Calculated properties

1. Ru in place of Ti at the coincidence-lattice heterointerface of C54 TiSi2(001) and body-centred cubic Ta(110), interfacial solute concentration 1 atom per 1.18 nm², surface meshes matched 6:15, azimuthal rotation 10.7°, epitaxial strains in Ta of 1.6% and 0.2%, Miller indices for a < b < c: RPBE (remark: not checked against measurements; an idealized interface, with no sites tried inside the Ta) segregation energy from a substitutional site in bulk TiSi2 (negative if bound) (most stable site) -0.74 eV